Calculated properties

Within DFT-HSE06, the vacancy–scandium complex (Vac_Al–Sc_Al) in 2H-AlN (charge -2, spin 1/2, about C1 symmetry, nucleus: N with 3 Al at 1.87 to 1.89 Å, with the most spin) is found to have a smallest-magnitude principal value of the ¹⁴N hyperfine tensor of -7.65 MHz, an intermediate-magnitude principal value of the ¹⁴N hyperfine tensor of -7.78 MHz, a ¹⁴N hyperfine A-tensor eigenvalue with the largest absolute value of 105 MHz and a core contribution to A_iso(¹⁴N) of -37.2 MHz.
A C atom (in CH4, which has no bond to the surface; bonded to 4 H) of reacted AlHMe2 (split into CH3Al (on F) and CH4 (with no bond to the surface)) on fluorinated (-111) face of monoclinic-phase HfO2 carrying 18.3 fluorine atoms per square nanometer (coverage 0.76 per nm²) was studied in r2SCAN ΔSCF on r2SCAN+rVV10 geometries (remark: its lab check passed, but had no case like this; the surface is metastable, as it has a lower form; other products may be lower), where its C 1s core ionization energy (relative to the vacuum level of the surface with no adsorbate, calibrated using one experimental peak) equals 290.76 eV.
Within harmonic transition-state theory on r2SCAN+rVV10//rev-vdW-DF2, the NbSi2(10-12) surface reaction SiBr2* → SiBr* + Br* (Si-terminated slab, 15.6 at./nm² of preadsorbed Si) (1.53 nm² cell) (remark: the same calculation in rev-vdW-DF2 missed its lab check on clean surfaces' barriers; the surface itself rearranges; the layer rearranges into a lower form than its reference; an adsorbed state may be short-lived; the layer has a lower arrangement that the search missed; the layer is metastable) is found to have a lg(k_rev/s⁻¹) at 300 °C, site-normalised, unit coverages of 4.9.
Within ωB97M-V/SMD//B3LYP-D4, the corner-site SiF-Si bond of a Si10 cluster model of H-terminated Si(111), oxidized in water by a H2O2 + NH3 mixture (3 further explicit waters, etchant at 1 mol/L, its parts already together, multistep oxidation) (remark: this method missed its lab check) is found to have a gas-phase electronic term ΔE‡_gas of the Gibbs energy of activation at 25 °C of -8.9 kJ mol⁻¹, an implicit solvation contribution to the free energy barrier at 25 °C of 0.5 kJ mol⁻¹, a vibrational zero-point term in the activation Gibbs energy at T = 25 °C of -4.8 kJ mol⁻¹, a finite-temperature enthalpy correction to the Gibbs free energy barrier (without ZPVE) at 25 °C of 2.7 kJ mol⁻¹ and an entropic contribution (−TΔS‡) to the Gibbs free energy of activation at 25 °C of 51.3 kJ mol⁻¹.
Within transition-state theory on r2SCAN+rVV10, the Rh monomer at an A step (square microfacet) on Zn(0001) (remark: this method missed its lab check on barriers; the adatom is metastable, as it's lower once it enters or rearranges the surface; a lower route may have been missed; the adatom is partly embedded, or the surface buckles under it; the prefactor is assumed, and may be tenfold off) is found to have an edge-diffusion jump rate per path along the base of the step at 25 °C of 5.7e+08 s⁻¹, an edge-diffusion jump rate per path along the base of the step at 100 °C of 4.6e+09 s⁻¹, an edge-diffusion jump rate per path along the base of the step at 250 °C of 5.4e+10 s⁻¹ and an edge-diffusion jump rate per path along the base of the step at 400 °C of 2.3e+11 s⁻¹.
vacancy-compensated La-doped Pca2₁ HfO2, La on 6.25% of cation sites and vacancies on 1.56% of O sites ((001) film at -2% biaxial strain, one quasi-random Hf30La2O63 cell, lowest unconstrained path found for polarization reversal in 32 formula units) was studied in DFT-PBEsol (remark: not checked against measurements), where its polarization reversal barrier equals 28.8 meV per formula unit.
A ruthenium-for-tin substitution in inverse spinel Zn2SnO4 (P4_122) was studied in r2SCAN with HSE06 band edges (remark: not converged with the cell's size; less sure for a partly filled d or f shell; the carriers may be the host's own; a charge may not be stable; the host's gap may be too narrow), where its (2+/+) charge transition level above the VBM equals 0.55 eV and its (2+/+) charge transition level below the CBM equals 2.72 eV.
Within r2SCAN+rVV10, antipolar o-HfO2 (Pbca) with Ti substituted at 12.5% of the cation sites (clamped to the polar phase's (111) plane at 0% biaxial strain, in its own lowest orientation, one quasi-random Hf28Ti4O64 cell) is found to have an effective coordination number of titanium of 6.5, an average bond length lav of Ti of 2.044 angstrom, an effective coordination number of hafnium of 6.9, an average bond length lav of Hf of 2.131 angstrom, an effective coordination number of oxygen of 3.4 and an average bond length lav of O of 2.116 angstrom.
Within r2SCAN on r2SCAN+rVV10 geometries, the reaction Si-O + H2S → Si-SH + H-O of one molecule with one Si-O bond in bridged organosilica glass (SiCOH) with 25% CH2 and 75% O bridges (simulated as Si32C16O48H32) (at one 1.64 Å bond picked for a low transition state, with the attacked Si bonded to 3 O and 1 C, and the leaving O to 2 Si at an angle of 135° to the bond) (remark: the same calculation in r2SCAN+rVV10 missed its lab check on reaction energies; the glass is a bond-switching model) is found to have an E(product) − E(empty glass) − E(free molecule) of 0.96 eV.
The O atom (of those within 4 Å) whose 1s level changes most at interstitial H (charge -1) in amorphous 1:4:1 indium-gallium-zinc oxide was studied in LAK ΔSCF on r2SCAN geometries (remark: not checked against measurements; a learned potential made the glass; without the cell's charged background, about 0.2 eV higher per unit of positive charge; some sites include a lasting rearrangement of the glass; most sites probably have a lower form), where its mean O 1s core-level binding-energy shift over 32 sites (relative to the O mean in the defect-free film) equals -0.43 eV, its lowest O 1s core-level shift among 32 sites, relative to the mean O 1s binding energy of the defect-free film equals -1.13 eV, its O 1s core-level shift (CLS) from the mean O 1s BE of the defect-free film, maximum across 32 sites equals 0.44 eV, its mean O 1s binding-energy shift of the 6 sites coordinated by 2 Ga and 1 Zn, referenced to the mean for O in the defect-free film equals -0.57 eV, its avg. ΔBE(O 1s) (4 sites bonded to 3 Ga, vs. mean O BE of the defect-free film) equals -0.05 eV and its mean O 1s binding-energy shift of the 3 sites coordinated by 2 In and 1 Ga, referenced to the mean for O in the defect-free film equals -0.47 eV.
gaseous InH3(PH3) (name: trihydrido(phosphine)indium) was studied in binary-encounter-Bethe (BEB) theory on Hartree-Fock orbitals with an ωB97M-V threshold (remark: this method missed its lab check), where its peak electron-impact total ionization cross section (TICS) equals 10.2 Å².
Within transition-state theory on r2SCAN+rVV10, a single Pb adatom on bare GaN(10-10) (remark: this method missed its lab check on barriers; assumes that the spin changes freely along the path; the prefactor is assumed, and may be tenfold off) is found to have a hop frequency per pathway in the easiest direction at 25 °C of 630000 s⁻¹, a hop frequency per pathway in the easiest direction at 100 °C of 1.3e+07 s⁻¹, a hop frequency per pathway in the easiest direction at 250 °C of 4e+08 s⁻¹ and a hop frequency per pathway in the easiest direction at 400 °C of 2.7e+09 s⁻¹.
Within r2SCAN-D4//ωB97X-D3(BJ), the V(N(CH3)2)3(SiH3) + HN(CH3)2 product channel of the gas-phase V(N(CH3)2)4 + SiH4 reaction (remark: not checked against measurements) is found to have an enthalpy change of the reaction at 298 K of 84.0 kJ mol⁻¹.
An O atom (bonded to 3 In and 1 Ga at 1.93 to 2.36 Å) in amorphous In-Ga-O with In:Ga = 2:1 (defect-free, quenched sample 5) was studied in LAK on r2SCAN geometries (remark: such values missed their lab check; a learned potential made the glass), where its C_Q(¹⁷O) equals -3.08 MHz.
An O atom (neighbours Ga at 1.82 Å (which has 4 O), Ga at 1.83 Å (4 O), Zn at 1.93 Å (4 O)) in amorphous Ga-Zn-O with Ga:Zn = 1:1 (defect-free, quenched sample 5) was studied in r2SCAN ΔSCF (remark: not checked against measurements; a learned potential made the glass), where its ΔEB(O 1s) with respect to the pristine-film O average equals 0.26 eV.
A top Ba atom (originally bonded to 7 F) carrying 2 C2H5 (the surface has 2 F fewer) on (111) BaF2 (1.48 nm² cell) was studied in r2SCAN+rVV10, where its Ba Bader charge equals 1.65 e, its overall QTAIM (Bader) charge of the ligands equals -1.54 e, its displacement of the Ba atom toward the vacuum equals -0.01 angstrom, its minimum bond length of the Ba atom to the surface equals 2.63 angstrom and its number of surface bonds retained by the Ba atom equals 5.